Calculated properties

| formula | symmetry | method | remark | result |
|---|---|---|---|---|
| ScMgPdSn | F-43m | r2SCAN | - | σ_abs/V for a small spherical nanoparticle in water at λ = 400–700 nm 17 μm²/μm³; σ_abs/V for a small spherical nanoparticle in water at λ = 700–1350 nm 6.6 μm²/μm³ |
| orthorhombic KNiNpS₃ | Cmcm | r2SCAN | - | atomic volume 23.7 Å^3/atom |
| monoclinic Mn₃SnO₆ | Pc | r²SCAN+U | - | mean Mn Bader volume 8.9 Å³; mean Sn Bader volume 9.8 Å³; mean O Bader volume 12.1 Å³ |
| Ni3Ir | P63/mmc | r2SCAN | - | avg. Bader charge (Ni) 0.17 e; avg. Bader charge (Ir) -0.51 e |
| orthorhombic Ca₃MgIn₂ | Cmmm | r2SCAN | metallic, and in good metals electrons carry most of the heat | B/G 1.63; longitudinal wave speed cL 4.17 km s⁻¹; transverse wave speed cT 2.42 km s⁻¹; average speed of sound 2.68 km s⁻¹; Debye temperature TD 260 K; glass limit of κ_lat 0.53 W m⁻¹ K⁻¹ |
| monoclinic Y₆Ge₂As₃Se | C2/m | r2SCAN | - | imaginary dielectric function ε2 (interband only) at 3 eV 8.5; imaginary dielectric function ε2 (interband only) at 5 eV 8.6 |
| Mn2Si | I4/mmm | r2SCAN | - | unscreened plasma frequency 1.79 eV; vF,rms 2.10 ×10⁵ m/s; ρ0λ product 41.3 ×10⁻¹⁶ Ω m²; lowest Drude plasma frequency 1.64 eV; max. plasma freq. 1.85 eV; electrical resistivity times electron mean free path (ρ·λ) for transport along the best axis 34.4 ×10⁻¹⁶ Ω m² |
| monoclinic C₁₄H₁₄CdN₆O₃S₂ | C2/c | r²SCAN+rVV10 | - | density of states effective mass of holes 13 mₑ; effective density of states in the valence band at room temperature 1.2e+21 cm^-3; valence-band separation Ev1 − Ev2 0.00 eV |
| Fr2CuScCl6 | Fm-3m | r²SCAN+rVV10 | - | convex hull distance ΔE_hull 32 meV per atom; density 4.85 g/cm³; DFT+SOC formation energy -2.095 eV atom⁻¹ |
| orthorhombic Cu₆Au₅Ga | Cmmm | r2SCAN | - | Ga 4p orbital occupancy per atom 2.7; EF-referenced center of mass of the occupied Ga 4p partial DOS -4.20 eV |
| orthorhombic Ba₆As₃O | Cmc2₁ | r²SCAN+rVV10 | - | atomic volume 38.1 Å^3/atom |
| trigonal Ta₄Nb₂W₃ | P3̄m1 | r2SCAN | - | B0 230 GPa |